| compound | space group | system | method | remark | result |
|---|---|---|---|---|---|
| VSe5 | Cmcm | - | r2SCAN+rVV10 | - | shortest Se–Se distance 2.29 Å; d$_{NN}$(V–Se) 2.58 Å |
| AgSc$_{0.767}$In$_{0.233}$O$_2$ | R$\bar{3}$m, no. 166 | substitutionally disordered alloy | DFT-r2SCAN | - | heat of formation -2.2 eV/atom |
| In$_2$CuAgS$_4$ | I$\bar{4}$2m, no. 121 | Cu antisite on the In site | DD-RSH-CAM | further charges may be stable | (-/0) acceptor level above the valence band 0.94 eV; (-/0) acceptor level below the conduction band 0.57 eV |
| 2H-tungsten disulphide | P6$_3$/mmc, no. 194 | W vacancy | DFT-HSE06 | v_W(-3) may not be converged; shallow levels aren't counted | lowest charge at which the defect is stable -3 e |
| cubic potassium hexabromostannate(IV) | Fm$\bar{3}$m, no. 225 | (311) face, top layer Br (out of KBr$_3$), then KBr$_2$ (out of KBr$_3$) and Sn | r2SCAN+rVV10 | - | occupied surface-state level above the bulk VBM 0.17 eV; directionally averaged tensile surface stress -0.1 N/m |
| CaAl$_{0.5}$V$_{1.5}$O$_4$ | P2$_1$/c, no. 14 | substitutionally disordered alloy | DFT-HSE06 | - | calculated electronic band gap 2.7 eV |
| CsLiCN2 | P2/c | N vacancy | r2SCAN with HSE06 band edges | - | no. of unpaired e⁻ (charge +1) 0.00; no. of unpaired e⁻ (charge 0) 1; no. of unpaired e⁻ (charge -1) 0.00 |
| Cr$_2$GaKO$_8$(100) surface | C2/m, no. 12 | top layer O, then O and Cr | DFT-r2SCAN | - | outward relaxation of surface O atoms relative to the slab center 0.21 Å |